monoclinic PbAl2Cl8 (space group No. 15)
functional: r²SCAN+rVV10
number of electrons in occupied 6s states per Pb atom: 2.0
occupied Pb 6s band center relative to the valence band maximum: -5.86 eV
number of electrons in occupied 6p states per Pb atom: 1.1
number of electrons in occupied 3p states per Al atom: 1.5
number of electrons in occupied 3p states per Cl atom: 5.4
occupied Cl 3p band center relative to the valence band maximum: -1.60 eV

tetragonal Ca2LaAlO (space group No. 123)
functional: r²SCAN
number of electrons in occupied 5d states per La atom: 2.2
La 5d-band center vs. E_F (occupied states): -2.10 eV
number of electrons in occupied 4f states per La atom: 0.1
La 4f-band center vs. E_F (occupied states): -2.72 eV
number of electrons in occupied 3p states per Al atom: 3.0
Al 3p-band center vs. E_F (occupied states): -1.23 eV

hexagonal MnFeGe (space group No. 189)
functional: r²SCAN
number of electrons in occupied 3d states per Mn atom: 5.8
Mn 3d-band center vs. E_F (occupied states): -2.54 eV
number of electrons in occupied 3d states per Fe atom: 6.9
Fe 3d-band center vs. E_F (occupied states): -2.14 eV
number of electrons in occupied 4s states per Ge atom: 1.5
Ge 4s-band center vs. E_F (occupied states): -9.75 eV

hexagonal Cs3Cr2Br9 (space group No. 194)
functional: r²SCAN+U+rVV10
number of electrons in occupied 5p states per Cs atom: 6.0
occupied Cs 5p band center relative to the valence band maximum: -6.56 eV
number of electrons in occupied 3d states per Cr atom: 4.6
occupied Cr 3d band center relative to the valence band maximum: -2.08 eV
number of electrons in occupied 4p states per Br atom: 5.5
occupied Br 4p band center relative to the valence band maximum: -1.54 eV